DFT results

According to PBEsol on r²SCAN geometries, the recoil ejection of Br from the surface of initially bare Cu(110), then modified (added Br: 11.2 per nm²) (kick along the outward normal to the Br atom, which has 4 Br-Cu bonds to the surface and lies 2.79 Å below the highest atom, 0.72 nm² cell at 0 K) (remark: the same calculation in r2SCAN missed its lab check on differences between elements' cohesive energies) has an energy to remove a neutral Br atom to infinity without relaxation of 3.56 eV.
According to PBEsol on r²SCAN geometries, the recoil ejection of Hf from the surface of hydroxylated monoclinic HfO2(001), with 7.6 bridging OH per nm², then modified (OH replaced by F: 0.9 per nm²) (kick along the outward normal to Hf, 5 Hf-O and 1 Hf-F bonds to the surface, 1.75 Å below the highest atom, 1.06 nm² cell at 0 K) (remark: not checked against measurements) has an energy to remove a neutral Hf atom to infinity without relaxation of 24.94 eV.
According to HSE06 on r²SCAN geometries, the recoil ejection of SiCl from the surface of Si(100)-(2×1), with one H on each dimer atom, then modified (H replaced by Cl: 1.7 per nm²) (kick along the outward normal to the group SiCl as a whole, which has 3 Si-Si bonds to the surface and whose Si lies 1.95 Å below the highest atom, 1.18 nm² cell at 0 K) (remark: the same calculation in r2SCAN missed its lab check on differences between elements' cohesive energies) has a neutral SiCl removal energy at frozen geometry of 6.37 eV.
At the HSE06 on r²SCAN geometries level, the recoil ejection of F from the surface of fluorinated α-Al2O3(0001), with 15.3 bridging F per nm², then modified (O replaced by 2 F: 0.7 per nm²) (kick along the outward normal to the F atom, which has 1 F-Al bond to the surface and is outermost, 1.37 nm² cell at 0 K) (remark: not checked against measurements) shows an energy to remove a neutral F atom to infinity without relaxation of 6.86 eV.
At the RPBE on r²SCAN geometries level, the recoil ejection of Cl from the surface of initially bare cubic TaN(100), then modified (N replaced by 3 Cl: 2.6 per nm²) (primary knock-on atom Cl in the topmost position, 1 Cl–Ta bond to the slab, directed along the normal toward vacuum, 0.77 nm² cell, 0 K) (remark: not checked against measurements; may be of another electronic state than r2SCAN's) shows an energy to remove a neutral Cl atom to infinity without relaxation of 3.92 eV.